GeSi5 (P2/m, monoclinic), Ge-site Al (AlGe), 1 of 4 replaced | GGA-PBEsol | a 5.462 Å | lattice parameter b 3.878 Å | length of lattice vector c 11.65 Å | average distance from the dopant site to its 4 nearest neighbors 2.433 Å | volume change per atom 0.577 %
brookite titania(010) surface, 13.9 Å thick | GGA-PBE | ionization energy 7.73 eV [measured: TiO2 (anatase, I41/amd): ionisation energy = 7.3 eV (valence band maximum relative to vacuum)]
Si5C2Ge3 (C2), Sn substituting for Ge (site 1 of 2), 1 in 9 | GGA-PBE | substitution energy 0.46 eV
WTaO4(100) surface (P-421m, tetragonal), 7.5 Å thick | GGA-PBE | ⟨d_NN⟩ 1.955 Å | slab thickness between the outermost nuclei 7.655 Å | separation of the closest pair of atoms 1.875 Å
GaAlN2 (P3m1), (11-20) surface, 6.3 Å film | GGA-PBE | ionization energy 5.82 eV
HfVSi4 (Amm2, orthorhombic) | MACE-MPA-0 (machine-learned potential) | volume per atom 14.6 Å³/atom
RbC8 (P6/mmm), (10-10) surface, 4.3 Å film | DFT-LDA | DOS within ~0.2 eV of E_F 0.197 states/eV per atom
VMoGe4 (P21/m), (010) surface, 6.9 Å film | GGA-PBEsol | DOS within ~0.2 eV of E_F 0.735 states/eV per atom
LiTiO2 (I41/amd), (001) surface, 4.2 Å film | r2SCAN+rVV10 (remark: doubtful) | electron work function 2.18 eV
LaSc2BiO6 (R3, rhombohedral), neutral Sc vacancy (VSc) (site 2 of 2), supercell of 30 atoms | revPBE | net magnetic moment of the simulation cell (spin only) 1 Bohr magnetons | max. atomic spin moment m_s 0.163 Bohr magnetons
Mo2S3Se (Pmm2, orthorhombic), Se-site Te (TeSe), 1 of 4 replaced | PBE+D3(BJ) | a 3.191 Å | lattice parameter b 12.40 Å | length of lattice vector c 5.520 Å | average distance from the dopant site to its 3 nearest neighbors 2.688 Å | volume change per atom 1.777 %
Hf6ZrSnO16 (Amm2) | GGA-PBEsol | orientationally averaged effective hole mass (harmonic average) 1.399 m0
RhCuAl2(010) surface (C2/m, monoclinic), 7.1 Å thick | GGA-PBEsol | electron work function 4.25 eV
Na3AlP2 (C2/c, monoclinic), neutral Na vacancy (VNa) (6-fold site), 24-site supercell, all Δμ = 0 relative to the elemental phases | GGA-PBEsol | E_form 1.76 eV
Hf3Zr2Se10 (P-3m1, trigonal), neutral Zr vacancy (VZr), supercell of 45 atoms | PBE+D3(BJ) (remark: doubtful) | net magnetic moment of the simulation cell (spin only) 0.200 Bohr magnetons | max. atomic spin moment m_s 0.021 Bohr magnetons
SnSi7 (R3m), Bi substituting for Sn, 1 in 4 | SCAN | calculated electronic gap between occupied and empty levels 0.000 eV
α-Ta2C (P-3m1), (10-10) surface, 5.4 Å film | GGA-PBE | E_surf 3.51 J/m²
orthorhombic zinc germanium dinitride(100) surface (Pna21, orthorhombic), 5.4 Å thick | DFT-LDA | electron affinity 4.24 eV
bcc tantalum metal(110) surface, 4.6 Å thick | DFT-LDA | DOS within ~0.2 eV of E_F 1.471 states/eV per atom
MoSSe (P63mc, hexagonal), atomically thin sheet, 1L nanosheet | PBE+D3(BJ) | ⟨d_NN⟩ 2.447 Å | geometric thickness (center to center of the outermost atoms) 3.245 Å | a 3.217 Å
TiTa2NbAl12 (Pmmm, orthorhombic), Ta-site Sc (ScTa), 1 of 4 replaced | r²SCAN | a 3.837 Å | lattice parameter b 7.684 Å | length of lattice vector c 8.602 Å | average distance from the dopant site to its 12 nearest neighbors 2.855 Å | volume change per atom 1.289 %
β-Si3N4 (P63/m), (0001) surface, 4.4 Å film | RPBE | electron affinity 4.46 eV [measured: Si3N4 (amorphous): electron affinity = 2.1 eV]
zinc-blende tin monocarbide(110) surface, 7.1 Å film with H-terminated surfaces | HSE06@PBE | calculated E_g^dir 2.976 eV
tantalum monoarsenide(11-20) surface (P-6m2, hexagonal), 6.8 Å thick | GGA-PBEsol | electron affinity 4.48 eV